DFT results

compound & symmetry & case & method & mean atomic volume [Å³ per atom] \\
\hline
MoNb$_3$W$_4$ & I4/mmm & ordered, space group I4/mmm, 50% unlike pairs & DFT (PBEsol) & 16 \\